* Th2Ni2Te [#12]: DFT (r2SCAN) number of 6d electrons per thorium atom in filled states 2.9, EF-referenced center of mass of the occupied Th 6d partial DOS -2.68 eV, number of 5f electrons per thorium atom in filled states 0.5, EF-referenced center of mass of the occupied Th 5f partial DOS -2.09 eV, number of 3d electrons per nickel atom in filled states 8.8, EF-referenced center of mass of the occupied Ni 3d partial DOS -2.22 eV